Calculated properties

BaCuMg in P-62m, no. 189 was studied in PET-OMAD-S (machine-learned potential), where its elastic constant C44 equals 18.81 GPa, its highest zone-centre vibration of the computed cell equals 209.3 cm⁻¹ and its Poisson's ratio (Hill average) equals 0.377.